DFT results

Q: What does HISS give for B_C + H near the 4H-SiC/SiO<sub>2</sub> interface (polar faces) (depth 6.4 Å in the 4H-SiC, SiO<sub>2</sub> on Si-face (0001), interface 1) (remark: one site in one model; not checked against measurements)?
A: The passivation energy E<sub>pass</sub> vs. H<sub>2</sub> molecules at E<sub>F</sub> = E<sub>v</sub> + E<sub>g</sub>/2 of 4H-SiC (exothermic if negative) is 0.48 eV.

Task: estimate the ωB97M-V/SMD//B3LYP-D4 result for the H<sub>2</sub>O<sub>2</sub>-induced oxidation in water of the In–As linkage in an In(OH)<sub>2</sub>(H<sub>2</sub>O)–AsH<sub>2</sub> cluster representing InAs (3 more waters included explicitly, 1 mol dm⁻³ etchant, oxidation proceeds stepwise) (remark: this method missed its lab check; probably too high, as this functional overestimates saddles with a long O-O bond; the metal has fewer neighbors than in many solids, so may react far more easily than its film; the metal may hold too few waters; ωB97M-V's barriers on metals are below measured ones).
Answer: continuum solvation contribution to the Gibbs energy of activation at 25 °C -36.7 kJ mol⁻¹, ΔZPE‡ at 25 °C -12.6 kJ mol⁻¹, thermal enthalpy contribution to ΔG‡ at 25 °C 5.2 kJ mol⁻¹ and entropic barrier −TΔS‡ at 25 °C -10.6 kJ mol⁻¹

Q: What does HSE06 + one-dimensional multiphonon theory give for a Sn<sub>Hf</sub>-Li<sub>i</sub> pair in monoclinic HfO<sub>2</sub> (P2<sub>1</sub>/c) (net spin moment: 0 μB for charge +1, 1 μB for charge 0) (remark: one charge is never the lowest (negative U); from an extrapolated curve; near or past the s-wave limit, so it only shows fast capture; such values missed their lab check badly, and real capture can be far faster)?
A: The direct multiphonon electron capture cross-section at room temperature, charge state +1 is 7.2e-13 cm², the direct multiphonon electron capture cross-section at 150 K, charge state +1 is 1.6e-12 cm², the direct multiphonon electron capture cross-section at 450 K, charge state +1 is 4.3e-13 cm², the electron trapping coefficient at room temperature via direct multiphonon emission, trap charge state +1 prior to capture is 6.8e-06 cm³/s and the thermal activation energy of σ<sub>n</sub> near 300 K, electron capture at q = +1 is -0.03 eV.

Q: What does DD-PBE0 on HSE06 geometries give for a B<sub>Ga</sub>-H<sub>i</sub> pair in zinc-blende GaAs (charge state 0, total spin 1/2, approximate point group C3v)?
A: The combined contribution of all arsenic atoms to the net spin magnetisation is 0.66 electrons, the combined contribution of all boron atoms to the net spin magnetisation is 0.11 electrons, the combined contribution of all gallium atoms to the net spin magnetisation is 0.11 electrons and the combined contribution of all hydrogen atoms to the net spin magnetisation is 0.12 electrons.

Task: estimate the r2SCAN result for a near-interface O vacancy plus H at the 4H-SiC(0001)/Al<sub>2</sub>O<sub>3</sub> interface (depth 0.8 Å in a-Al<sub>2</sub>O<sub>3</sub> from interface 1, on Si-face 4H-SiC (0001)) (remark: one site in one model; a lower structure may be missing; not checked against measurements).
Answer: binding energy of H relative to the gas-phase atom (Fermi energy at the valence-band maximum of 4H-SiC, positive if favourable) 3.22 eV

Q: What does DD-PBE0 on HSE06 geometries give for F on O's site next to Y on Hf's site in HfZrO4 (Pc) (polar orthorhombic phase, Hf and Zr in alternate (001) planes, charge -1, spin 1/2, on the O site with 1 Hf and 2 Zr at a mean 2.11 Å, about C1 symmetry) (remark: this charge is never the stable one)?
A: The combined contribution of all fluorine atoms to the net spin magnetisation is 0.01 electrons, the combined contribution of all hafnium atoms to the net spin magnetisation is 0.13 electrons, the combined contribution of all oxygen atoms to the net spin magnetisation is 0.30 electrons, the combined contribution of all yttrium atoms to the net spin magnetisation is 0.00 electrons and the combined contribution of all zirconium atoms to the net spin magnetisation is 0.55 electrons.

Q: What does PBE0-D3(BJ)//ωB97X-D3(BJ) give for the gas-phase dissociative electron attachment e⁻ + GeH3(hmds) → GeH2(hmds) + H⁻ (hmds: bis(trimethylsilyl)amido) (remark: not checked against measurements)?
A: The thermochemical threshold at 0 K is 2.74 eV.

Q: What does PBEsol on r²SCAN geometries give for Ru<sub>Al</sub> in Al (Fm-3m) (remark: not checked against measurements)?
A: The E<sub>sol</sub>(Ru) vs. bulk Ru is -1.49 eV.

Q: What does HSE06+D3(BJ) give for an O dangling bond (backed by one Hf) with added H near the interface of amorphous HfO2 on monolayer MoS2 (at a depth of 2.0 Å in amorphous HfO<sub>2</sub> from interface 1) (remark: one site in one model; shallow levels aren't counted; a lower structure may be missing)?
A: The energetically favoured defect charge q throughout the energy gap of single-layer MoS<sub>2</sub> is 0.00 e.

Task: estimate the optB88-vdW//rev-vdW-DF2 result for atomic Co adsorbed on Al/Co-terminated CoAl(110) precovered with 2.2 I per nm² (0.91 nm² cell) (remark: the same calculation in rev-vdW-DF2 missed its lab check on clean surfaces; the program warned about an electronic state).
Answer: change in E<sub>ads</sub> with respect to the pristine surface (positive = less strongly bound) 0.05 eV

Task: estimate the DD-PBE0 on HSE06 geometries result for Al on Si's site next to O on C's site in 4H-SiC (P63mc) (4H polytype, charge 0, spin 1/2, on the hexagonal site of C and the quasi-cubic site of Si, about C1 symmetry, nucleus: Si with 4 C at 1.87 to 1.89 Å, 2.9 Å from the atom with the most spin, the 3rd highest in isotropic coupling's size of 3 such).
Answer: spin density integrated over the atom's Voronoi cell 0.031 electrons

Q: What does harmonic transition-state theory on r²SCAN+rVV10//rev-vdW-DF2 give for the reaction Al(CH3)F2* → AlF2* + CH3* on Al-terminated D023-ZrAl3(110) (remark: the same calculation in rev-vdW-DF2 missed its lab check on barriers)?
A: The log10 of the forward rate coefficient in s⁻¹ at 200 °C is 7.5, the log10 of the forward rate coefficient in s⁻¹ at 300 °C is 8.7, the log10 of the forward rate coefficient in s⁻¹ at 400 °C is 9.6, the 300 °C reverse rate constant per site at unit coverages, log10(k/s⁻¹) is 13.1 and the log10 γ at 300 °C, γ = reaction probability per gas-surface collision is 0.0.